Calculated properties

CuGaSnS4 in Imma, temperature: 300, mass of: Ga, mass: 192.2
functional: Boltzmann equation in r²SCAN+rVV10, with Ga's mass set to 192.2
four-phonon contribution to the total scattering rate of heat-carrying phonons at 300 K with one element's mass modified (BTE, r2SCAN): 8.4 %
mean free path Λ_50 at which the normalized cumulative κ_lat reaches 0.5 (r²SCAN BTE, one element's mass modified, T = 300 K): 108.2 nm
BTE-calculated LTC along the a axis at 300 K using r2SCAN with one element assigned a different mass: 4.01 W/(m K)
r2SCAN lattice thermal conductivity κ_lat in the b direction at 300 K from the Boltzmann transport equation with one element's mass altered: 3.89 W/(m K)
phonon thermal conductivity in the c direction at 300 K from the BTE with r2SCAN force constants and one element assigned a different mass: 4.06 W/(m K)

MgZn2S3 in Cc, temperature: 300, mass of: Mg, mass: 65.4
functional: Boltzmann equation in r²SCAN, with Mg's mass set to 65.4
four-phonon contribution to the total scattering rate of heat-carrying phonons at 300 K with one element's mass modified (BTE, r2SCAN): 17.1 %
mean free path Λ_50 at which the normalized cumulative κ_lat reaches 0.5 (r²SCAN BTE, one element's mass modified, T = 300 K): 237.1 nm
BTE-calculated LTC along the a axis at 300 K using r2SCAN with one element assigned a different mass: 24.28 W/(m K)
r2SCAN lattice thermal conductivity κ_lat in the b direction at 300 K from the Boltzmann transport equation with one element's mass altered: 22.78 W/(m K)
phonon thermal conductivity in the c direction at 300 K from the BTE with r2SCAN force constants and one element assigned a different mass: 23.67 W/(m K)

monoclinic Cu2GeS3 in Cc, temperature: 300, mass of: Ge, mass: 160.0
functional: Boltzmann equation in r²SCAN, with Ge's mass set to 160
four-phonon contribution to the total scattering rate of heat-carrying phonons at 300 K with one element's mass modified (BTE, r2SCAN): 15.0 %
mean free path Λ_50 at which the normalized cumulative κ_lat reaches 0.5 (r²SCAN BTE, one element's mass modified, T = 300 K): 156.8 nm
BTE-calculated LTC along the a axis at 300 K using r2SCAN with one element assigned a different mass: 7.73 W/(m K)
r2SCAN lattice thermal conductivity κ_lat in the b direction at 300 K from the Boltzmann transport equation with one element's mass altered: 7.17 W/(m K)
phonon thermal conductivity in the c direction at 300 K from the BTE with r2SCAN force constants and one element assigned a different mass: 7.40 W/(m K)

ordered Cd0.125Zn0.875O in P3m1, temperature: 300, mass of: Cd, mass: 24.3
functional: Boltzmann equation in r²SCAN, with Cd's mass set to 24.3
four-phonon contribution to the total scattering rate of heat-carrying phonons at 300 K with one element's mass modified (BTE, r2SCAN): 11.5 %
mean free path Λ_50 at which the normalized cumulative κ_lat reaches 0.5 (r²SCAN BTE, one element's mass modified, T = 300 K): 87.8 nm
BTE-calculated LTC along the a axis at 300 K using r2SCAN with one element assigned a different mass: 19.55 W/(m K)
r2SCAN lattice thermal conductivity κ_lat in the b direction at 300 K from the Boltzmann transport equation with one element's mass altered: 19.55 W/(m K)
phonon thermal conductivity in the c direction at 300 K from the BTE with r2SCAN force constants and one element assigned a different mass: 22.36 W/(m K)